LAK on r2SCAN geometries gives an O atom (bonded to 2 In, 1 Ga and 1 Zn at 2.02 to 2.20 Å) in amorphous InGaZnO4 cooled from the melt at 3 K/ps (non-defective cell, melt-quench realization 3) (remark: such values missed their lab check; a learned potential made the glass) a ¹⁷O quadrupolar coupling constant C_Q of 2.77 MHz.
DFT-r2SCAN gives an ordered alloy with Si on 1 of 8 N sites in AlN [P63mc, No. 186] (wurtzite, charge-neutral Al8N7Si supercell, space group P3m1, uniaxial tension along [0001], other stress components relaxed) (remark: run without spin, though a magnetic state lies lower at the highest stress) a relative change in volume ΔV/V0 under 1% tensile strain of 0.6 %, a relative change in volume ΔV/V0 under 2.5% tensile strain of 1.5 %, a relative change in volume ΔV/V0 under 5% tensile strain of 3.0 %, a relative change in volume ΔV/V0 under 7.5% tensile strain of 4.8 %, a relative change in volume ΔV/V0 under 8.8% tensile strain of 5.7 % and a relative change in volume ΔV/V0 under 10% tensile strain of 6.6 %.
RPBE//rev-vdW-DF2 gives the MoBr4 adsorbate on the mixed molybdenum/nitrogen termination of beta-Mo2N(001) (remark: the same calculation in rev-vdW-DF2 missed its lab check) an E_ads (negative if bound) of -3.95 eV and a formation energy with Mo(s), HBr(g) and H2(g) as reference states of -4.99 eV.
RPBE//r2SCAN+rVV10 predicts that the etch step (*Ge)2(*SiH)GeF + HF(g) + H2O(g) → (*Ge)(*SiH)GeF2 + *GeH + H2O(g) (HF breaking the Ge-Ge back bond, with H2O as the proton's relay) on Si0.5Ge0.5(100)-(2×1) slab with every dimer atom bonded to a single H (periodic surface cell, 1.22 nm² in area) (remark: not checked against measurements; one random arrangement of the alloy) has a joint adsorption energy of both molecules prior to reaction, with negative values for bound states of -0.42 eV, a ΔEr from isolated reactants to desorbed products of 0.35 eV, a ΔE_rxn (separated reactants → adsorbed products, before desorption) of 0.35 eV and a desorption energy of the gaseous reaction product of 0.00 eV.